Computed values

Sc4RuInGa2 in R-3m, no. 166, neutral Ga-site vacancy (VGa), 32-atom supercell, elemental reference states / HSE06 (remark: doubtful: it includes the strain energy of another functional's geometry) / formation energy 1.40 eV
AlB2-type VB2 in P6/mmm, neutral C interstitial, 24-atom cell, B-rich / r²SCAN / formation energy 6.13 eV